DFT results

Task: estimate the transition-state theory on HSE06-D3(BJ)//r2SCAN+rVV10 result for H2O adsorbed on a full inhibitor layer of acetic acid (bound by AcOH + OH* → C2H3O2* + H2O; 3.4 per nm²) on W native oxide, modeled as a-WO3 with 4.1 OH/nm² (1.46 nm² cell) (remark: r2SCAN+rVV10 missed its lab check on layers' densities and losses; one patch of a glass that a learned potential made).
Answer: molecular desorption activation energy from the local Arrhenius slope at 250 °C 0.79 eV, log10 of the molecular desorption rate constant in s⁻¹ at 150 °C 7.3, log10 of the molecular desorption rate constant in s⁻¹ at 250 °C 9.1, log10 of the molecular desorption rate constant in s⁻¹ at 350 °C 10.4 and log10 of the molecular desorption rate constant in s⁻¹ at 450 °C 11.2

Task: estimate the GGA-PBEsol result for the band of the Al-N stretch of NH2 bonded to Al (mixed with the motion of the slab's own bonds; wag of NH2 bonded to Al; the lower in wavenumber of 2 such; 11 modes per cell) on (3 NH2 + NH3)/AlN(0001) with one adsorbate atop every surface Al (1.0 nm² cell) (remark: the slab has an unscreened polarization field).
Answer: harmonic vibrational frequency (intensity-weighted average) 640 cm⁻¹

Q: What does HSE06 on r2SCAN geometries give for oxygen interstitial at the P-core Lomer edge dislocation in GaP (space group F-43m, #216) (Burgers vector 1/2⟨110⟩, line along ⟨110⟩, glide plane (001), core structure: 5/7 ring, one defect per 15.4 Å of line) (remark: the same calculation in r2SCAN missed its lab check in Si; the crystal between the cell's cores is strongly sheared)?
A: The defect–dislocation binding energy for q = 0, positive for attraction is 1.37 eV and the defect–dislocation binding energy for q = -2, positive for attraction is 2.94 eV.

Q: What does HSE06 (partly with r2SCAN force constants) + T-matrix give for the Be_{Al} defect in AlSb (charge -1) (remark: not checked against measurements; the defect's scattering is probably a little low; a weak resonance can come from the cell's size)?
A: The resonance frequency for phonon scattering is 3.2 THz.